DFT results

## Ca₂PF (Pmmn)
r2SCAN results
distance to the next valence band: 0.00 eV

## K₂PmScSe₄ (P2/m)
r2SCAN+rVV10 shifted to the HSE06 gap results
refractive index at long wavelengths: 2.36
electronic permittivity: 5.57
refractive index at 589 nm: 2.56
birefringence at long wavelengths: 0.168
birefringence at 589 nm: 0.255
onset of direct absorption at 1 per μm: 3.09 eV